First-principles data

At the binary-encounter-Bethe (BEB) theory on Hartree-Fock orbitals with an ωB97M-V threshold level, gaseous ZrF2(NMe2) (name: (dimethylamido)difluorozirconium) (remark: not checked against measurements; Hartree-Fock's electronic state may differ from DFT's) shows a total electron impact ionisation cross-section at 50 eV of 11.9 Å², a total electron impact ionisation cross-section at 70 eV of 13.0 Å², a total electron impact ionisation cross-section at 100 eV of 13.1 Å², a total electron impact ionisation cross-section at 200 eV of 11.0 Å², a total electron impact ionisation cross-section at 500 eV of 6.79 Å² and a total electron impact ionisation cross-section at 1000 eV of 4.20 Å².

At the binary-encounter-Bethe (BEB) theory on Hartree-Fock orbitals with an ωB97M-V threshold level, gaseous CoCp(PH3) (name: (cyclopentadienyl)(phosphine)cobalt) (remark: not checked against measurements; Hartree-Fock's electronic state may differ from DFT's) shows a total electron impact ionisation cross-section at 50 eV of 17.4 Å², a total electron impact ionisation cross-section at 70 eV of 18.5 Å², a total electron impact ionisation cross-section at 100 eV of 18.3 Å², a total electron impact ionisation cross-section at 200 eV of 15.0 Å², a total electron impact ionisation cross-section at 500 eV of 9.17 Å² and a total electron impact ionisation cross-section at 1000 eV of 5.67 Å².

At the binary-encounter-Bethe (BEB) theory on Hartree-Fock orbitals with an ωB97M-V threshold level, gaseous Si(NMe2)2(OEt) (name: bis(dimethylamido)(ethoxo)silicon) (remark: not checked against measurements) shows a total electron impact ionisation cross-section at 50 eV of 23.2 Å², a total electron impact ionisation cross-section at 70 eV of 24.9 Å², a total electron impact ionisation cross-section at 100 eV of 24.4 Å², a total electron impact ionisation cross-section at 200 eV of 19.6 Å², a total electron impact ionisation cross-section at 500 eV of 11.5 Å² and a total electron impact ionisation cross-section at 1000 eV of 7.00 Å².

At the binary-encounter-Bethe (BEB) theory on Hartree-Fock orbitals with an ωB97M-V threshold level, gaseous Cu(CO) (name: carbonylcopper) (remark: not checked against measurements; Hartree-Fock's electronic state may differ from DFT's) shows a total electron impact ionisation cross-section at 50 eV of 5.51 Å², a total electron impact ionisation cross-section at 70 eV of 5.93 Å², a total electron impact ionisation cross-section at 100 eV of 6.00 Å², a total electron impact ionisation cross-section at 200 eV of 5.34 Å², a total electron impact ionisation cross-section at 500 eV of 3.64 Å² and a total electron impact ionisation cross-section at 1000 eV of 2.39 Å².

At the binary-encounter-Bethe (BEB) theory on Hartree-Fock orbitals with an ωB97M-V threshold level, gaseous MoCp2(NH2)2 (name: diamidobis(cyclopentadienyl)molybdenum) (remark: not checked against measurements; Hartree-Fock's electronic state may differ from DFT's) shows a total electron impact ionisation cross-section at 50 eV of 31.3 Å², a total electron impact ionisation cross-section at 70 eV of 33.0 Å², a total electron impact ionisation cross-section at 100 eV of 32.0 Å², a total electron impact ionisation cross-section at 200 eV of 25.4 Å², a total electron impact ionisation cross-section at 500 eV of 14.9 Å² and a total electron impact ionisation cross-section at 1000 eV of 9.04 Å².

At the binary-encounter-Bethe (BEB) theory on Hartree-Fock orbitals with an ωB97M-V threshold level, gaseous Ir(MeCp)(C2H4) (name: (ethylene)(methylcyclopentadienyl)iridium) (remark: not checked against measurements; Hartree-Fock's electronic state may differ from DFT's) shows a total electron impact ionisation cross-section at 50 eV of 23.9 Å², a total electron impact ionisation cross-section at 70 eV of 25.1 Å², a total electron impact ionisation cross-section at 100 eV of 24.4 Å², a total electron impact ionisation cross-section at 200 eV of 19.4 Å², a total electron impact ionisation cross-section at 500 eV of 11.4 Å² and a total electron impact ionisation cross-section at 1000 eV of 6.89 Å².

According to binary-encounter-Bethe (BEB) theory on Hartree-Fock orbitals with an ωB97M-V threshold, gaseous P(NH2) (name: amidophosphorus) (remark: not checked against measurements; a ground state's spin is unsure) has a total electron impact ionisation cross-section at 50 eV of 6.21 Å², a total electron impact ionisation cross-section at 70 eV of 6.34 Å², a total electron impact ionisation cross-section at 100 eV of 5.99 Å², a total electron impact ionisation cross-section at 200 eV of 4.57 Å², a total electron impact ionisation cross-section at 500 eV of 2.60 Å² and a total electron impact ionisation cross-section at 1000 eV of 1.56 Å².

At the binary-encounter-Bethe (BEB) theory on Hartree-Fock orbitals with an ωB97M-V threshold level, gaseous PhNMe2 (name: N,N-dimethylaniline) (remark: not checked against measurements) shows a total electron impact ionisation cross-section at 50 eV of 19.1 Å², a total electron impact ionisation cross-section at 70 eV of 20.3 Å², a total electron impact ionisation cross-section at 100 eV of 19.7 Å², a total electron impact ionisation cross-section at 200 eV of 15.7 Å², a total electron impact ionisation cross-section at 500 eV of 9.20 Å² and a total electron impact ionisation cross-section at 1000 eV of 5.57 Å².

At the binary-encounter-Bethe (BEB) theory on Hartree-Fock orbitals with an ωB97M-V threshold level, gaseous GaMe(NH2) (name: amido(methyl)gallium) (remark: not checked against measurements) shows a total electron impact ionisation cross-section at 50 eV of 8.37 Å², a total electron impact ionisation cross-section at 70 eV of 8.80 Å², a total electron impact ionisation cross-section at 100 eV of 8.56 Å², a total electron impact ionisation cross-section at 200 eV of 6.90 Å², a total electron impact ionisation cross-section at 500 eV of 4.23 Å² and a total electron impact ionisation cross-section at 1000 eV of 2.65 Å².

According to binary-encounter-Bethe (BEB) theory on Hartree-Fock orbitals with an ωB97M-V threshold, gaseous BCl2(NH3) (name: amminedichloroboron) (remark: not checked against measurements) has a total electron impact ionisation cross-section at 50 eV of 11.3 Å², a total electron impact ionisation cross-section at 70 eV of 11.8 Å², a total electron impact ionisation cross-section at 100 eV of 11.2 Å², a total electron impact ionisation cross-section at 200 eV of 8.68 Å², a total electron impact ionisation cross-section at 500 eV of 4.98 Å² and a total electron impact ionisation cross-section at 1000 eV of 2.99 Å².

According to binary-encounter-Bethe (BEB) theory on Hartree-Fock orbitals with an ωB97M-V threshold, gaseous RuBr(CO)4 (name: bromotetracarbonylruthenium) (remark: not checked against measurements; Hartree-Fock's electronic state may differ from DFT's) has a total electron impact ionisation cross-section at 50 eV of 16.4 Å², a total electron impact ionisation cross-section at 70 eV of 18.0 Å², a total electron impact ionisation cross-section at 100 eV of 18.1 Å², a total electron impact ionisation cross-section at 200 eV of 15.1 Å², a total electron impact ionisation cross-section at 500 eV of 9.30 Å² and a total electron impact ionisation cross-section at 1000 eV of 5.75 Å².

According to binary-encounter-Bethe (BEB) theory on Hartree-Fock orbitals with an ωB97M-V threshold, gaseous Ga(NMe3) (name: (trimethylamine)gallium) (remark: not checked against measurements) has a total electron impact ionisation cross-section at 50 eV of 14.5 Å², a total electron impact ionisation cross-section at 70 eV of 14.9 Å², a total electron impact ionisation cross-section at 100 eV of 14.2 Å², a total electron impact ionisation cross-section at 200 eV of 11.1 Å², a total electron impact ionisation cross-section at 500 eV of 6.62 Å² and a total electron impact ionisation cross-section at 1000 eV of 4.08 Å².

At the binary-encounter-Bethe (BEB) theory on Hartree-Fock orbitals with an ωB97M-V threshold level, gaseous SiF(NH3) (name: amminefluorosilicon) (remark: not checked against measurements) shows a total electron impact ionisation cross-section at 50 eV of 7.73 Å², a total electron impact ionisation cross-section at 70 eV of 7.93 Å², a total electron impact ionisation cross-section at 100 eV of 7.60 Å², a total electron impact ionisation cross-section at 200 eV of 5.98 Å², a total electron impact ionisation cross-section at 500 eV of 3.53 Å² and a total electron impact ionisation cross-section at 1000 eV of 2.15 Å².

At the binary-encounter-Bethe (BEB) theory on Hartree-Fock orbitals with an ωB97M-V threshold level, gaseous GeMe3 (name: trimethylgermanium) (remark: not checked against measurements) shows a total electron impact ionisation cross-section at 50 eV of 12.3 Å², a total electron impact ionisation cross-section at 70 eV of 12.7 Å², a total electron impact ionisation cross-section at 100 eV of 12.1 Å², a total electron impact ionisation cross-section at 200 eV of 9.28 Å², a total electron impact ionisation cross-section at 500 eV of 5.29 Å² and a total electron impact ionisation cross-section at 1000 eV of 3.17 Å².

According to binary-encounter-Bethe (BEB) theory on Hartree-Fock orbitals with an ωB97M-V threshold, gaseous Si(OMe) (name: methoxosilicon) (remark: not checked against measurements) has a total electron impact ionisation cross-section at 50 eV of 7.79 Å², a total electron impact ionisation cross-section at 70 eV of 8.01 Å², a total electron impact ionisation cross-section at 100 eV of 7.64 Å², a total electron impact ionisation cross-section at 200 eV of 5.93 Å², a total electron impact ionisation cross-section at 500 eV of 3.44 Å² and a total electron impact ionisation cross-section at 1000 eV of 2.07 Å².

According to binary-encounter-Bethe (BEB) theory on Hartree-Fock orbitals with an ωB97M-V threshold, gaseous Rh(NMe2)2 (name: bis(dimethylamido)rhodium) (remark: not checked against measurements; its ionization threshold is unsure; Hartree-Fock's electronic state may differ from DFT's) has a total electron impact ionisation cross-section at 50 eV of 19.6 Å², a total electron impact ionisation cross-section at 70 eV of 20.9 Å², a total electron impact ionisation cross-section at 100 eV of 20.6 Å², a total electron impact ionisation cross-section at 200 eV of 16.6 Å², a total electron impact ionisation cross-section at 500 eV of 9.93 Å² and a total electron impact ionisation cross-section at 1000 eV of 6.06 Å².